Calculated properties

Compound; Symmetry; Case; Theory; Remark; Surface energy [J/m2]
PtNiO₂(112̄0) surface; R3̄m; film thickness 7.1 Å; GGA-PBEsol; not the ground state; 1.31
PbSnSe₂(100) surface; Cmmm; film thickness 10.6 Å; HISS; doubtful: it includes the strain energy of another functional's geometry; 0.43
LiHTe(110) surface; Pmc2₁; film thickness 3.7 Å; PBEsol+D3(BJ); doubtful: it includes the strain energy of another functional's geometry; 0.31
PdGeBi(001) surface; C2/m; film thickness 15.0 Å; HISS; doubtful: it includes the strain energy of another functional's geometry; 0.65
Cr₂As(100) surface; P4/nmm; film thickness 8.7 Å; PET-OMat-S (machine-learned potential); -; 1.57
CuAl₅(101) surface; P4/mmm; film thickness 10.9 Å; EAM (force field); -; 1.18
rock-salt ThN; Fm-3m; (001) surface, 12.8 Å film; HSE; doubtful: it includes the strain energy of another functional's geometry; 1.27
RhAu₄(101) surface; I4/m; film thickness 10.2 Å; HSE; doubtful: it includes the strain energy of another functional's geometry; 1.30
LaPdAuIn(112̄0) surface; R3m; film thickness 9.4 Å; optB86b-vdW; doubtful: it includes the strain energy of another functional's geometry; 1.11
MgPt₂Si₂(010) surface; C2/m; film thickness 3.4 Å; WC; doubtful: it includes the strain energy of another functional's geometry; 2.08
Pt₂AgB(100) surface; P2₁/m; film thickness 11.2 Å; HSE; doubtful: it includes the strain energy of another functional's geometry; 1.48
FePtPdNi(100) surface; I4̄m2; film thickness 5.7 Å; EAM (force field); -; 2.10
Nb3Ni5Sb5; C2; (100) surface, 9.2 Å film; SevenNet-l3i5 (machine-learned potential); -; 1.14
α-gallium oxide(112̄0) surface; -; film thickness 5.0 Å; r2SCAN+rVV10; -; 1.85
TiPd₂Au₄(100) surface; C2/m; film thickness 9.0 Å; BLYP; doubtful: it includes the strain energy of another functional's geometry; 0.82
SrCuZn₃(100) surface; Cmcm; film thickness 9.0 Å; HSEsol; doubtful: it includes the strain energy of another functional's geometry; 0.88